First-principles data

* *RhO2 → *RhO + *O over Rh(211): rev-vdW-DF2 (remark: this method missed its lab check) activation barrier relative to the adsorbed reactant 0.28 eV
* reaction Ru(CH2CHCHCH2)(PhEt)* → Ru(CH2CHCHCH2)* + PhEt* on Ru(10-15), PhEt: ethylbenzene: rev-vdW-DF2 (remark: this method missed its lab check; the path may rise further; only an estimate, as no saddle converged) activation barrier relative to the adsorbed reactant 0.11 eV, transition-state level on the energy profile, with the gas-phase reactant as zero -4.41 eV
* *AlH2F → *AlH2 + *F over Mo(110): r2SCAN+rVV10//rev-vdW-DF2 (remark: the same calculation in rev-vdW-DF2 missed its lab check) activation barrier relative to the adsorbed reactant 1.07 eV, transition-state level on the energy profile, with the gas-phase reactant as zero -2.31 eV
* *HCOOH → *HCOO + *H over Ir(111): r2SCAN+rVV10//rev-vdW-DF2 (remark: the same calculation in rev-vdW-DF2 missed its lab check) activation barrier relative to the adsorbed reactant 0.41 eV, transition-state level on the energy profile, with the gas-phase reactant as zero -0.55 eV
* decomposition of surface-bound CH3C(CH)OH to CH3C(C)OH* and H* on Ru/Si-terminated CsCl-type RuSi (110): optB88-vdW//rev-vdW-DF2 (remark: the same calculation in rev-vdW-DF2 missed its lab check) activation barrier relative to the adsorbed reactant 0.23 eV